At the BEEF-vdW level, a Sb dopant on an Au site (SbAu) in L10 AuCu [P4/mmm] (substitution level 1/16) shows a density of states within about 0.4 eV of the Fermi level of 0.287 states/eV per atom.
According to TPSS, an As dopant on a Ge site (AsGe) in Mg3PtGa3Ge2 [P-62m] (doped with 25% arsenic) has a density of states within about 0.4 eV of the Fermi level of 0.243 states/eV per atom.
At the optPBE-vdW level, Mo3C2Si [P63/mmc] shows a density of states within about 0.4 eV of the Fermi level of 0.690 states/eV per atom.
According to HISS, the neutral Hf vacancy (VHf) (3-fold site) in Hf2SnS5Te [P3m1] (36-atom simulation cell) has a density of states within about 0.4 eV of the Fermi level of 0.059 states/eV per atom.